{"compound": "non-crystalline InGaZnO₄", "system": "Ga atom (bonded to 5 O; 3.93 Å from the defect) at an O vacancy holding one H (charge +1; as H on metal; the missing O was bonded to 2 In and 2 Zn; nearest metals In at 2.0 Å, Zn at 2.2 Å, Zn at 2.2 Å, In at 2.6 Å and Zn at 3.2 Å)", "method": "r2SCAN", "remark": "not checked against measurements; a learned potential made the glass; without the cell's charged background, about 0.2 eV higher per unit of positive charge; with the core hole its sign may differ", "initial-state Ga 1s core-level shift (CLS) from the mean Ga binding energy in the defect-free film [eV]": 0.04, "ΔE_B(Ga 1s, initial state) with respect to the same site in the defect-free cell [eV]": 0.13}